Task: estimate the SevenNet-l3i5 (machine-learned potential) result for Ba₂SnNbO₆ (space group P4/mmm, no. 123).
Answer: lowest ω_opt(Γ) (< 0 if imaginary) 74.36 cm^-1

Task: estimate the PET-OMat-S (machine-learned potential) result for RhCo₇ (space group Fmmm, no. 69).
Answer: lowest ω_opt(Γ) (< 0 if imaginary) 120.3 cm^-1

Q: What does Stillinger-Weber (force field) give for HgZnTe₂ (space group P4̄m2, no. 115) (biaxially strained by -3% in the (110) plane)?
A: The lowest ω_opt(Γ) (< 0 if imaginary) is 65.53 cm^-1.

Q: What does r²SCAN give for ScYN₂ (space group P4/mmm, no. 123)?
A: The lowest ω_opt(Γ) (< 0 if imaginary) is -114.2 cm^-1.

Q: What does GGA-PBE give for cubic lead(II) titanate?
A: The lowest ω_opt(Γ) (< 0 if imaginary) is -176.1 cm^-1.

Q: What does GGA-PBEsol give for wurtzite cadmium(II) telluride (space group P6₃mc, no. 186)?
A: The lowest ω_opt(Γ) (< 0 if imaginary) is 27.56 cm^-1.

Q: What does PBE+D3(BJ) give for titanium(IV) selenide (TiSe₂) (space group P3̄m1, no. 164) (same cell size and shape as SnSe₂)?
A: The lowest ω_opt(Γ) (< 0 if imaginary) is -38.06 cm^-1.

Q: What does SevenNet-0 (machine-learned potential) give for Ni4GeSi3 (space group Pm)?
A: The lowest ω_opt(Γ) (< 0 if imaginary) is 103.1 cm^-1.